Calculated properties

| compound | system | functional | remark | result |
|---|---|---|---|---|
| aminated monoclinic HfO2(001), with 3.8 bridging NH2 and 3.8 bridging OH per nm² | etch step *Hf + *OH + HF(g) → *Hf-F + H2O(g) (HF turning OH into H2O), 1.06 nm² cell | ωB97M-V//r2SCAN+rVV10 | not checked against measurements; other bonds change too; the surface is metastable, as it has a lower form | energy of the separated products relative to the separated reactants -0.29 eV; reaction energy before product desorption, relative to the separated reactants -0.66 eV; reaction energy of the product desorption step 0.37 eV |
| dissociation of adsorbed CH₃C(CH₂)CH₃ into adsorbed CH₃C(CH₂)CH₂ and adsorbed H on the Ru/Si-terminated (110) surface of CsCl-type RuSi | - | rev-vdW-DF2 | not checked against measurements | reaction energy E_rxn, non-interacting separate adsorbates 0.13 eV |
| reaction Ni(CH2CHCH2)(Cp)* → Ni(cyclo[CCHCHCHCH])(CH2CHCH2)* + H* on Al/Ni-terminated NiAl(110) precovered with 0.6 Ni(Cp) per nm² | supercell area of 1.64 nm² | optB88-vdW//rev-vdW-DF2 | this method puts whole depositions too far uphill | reaction energy E_rxn, non-interacting separate adsorbates -0.55 eV |
| surface decomposition of CH₂CCH₂* to CH₂CCH* + H* on the Si termination of NiSi₂(111) | - | r2SCAN+rVV10//rev-vdW-DF2 | not checked against measurements | reaction energy E_rxn, non-interacting separate adsorbates 0.66 eV |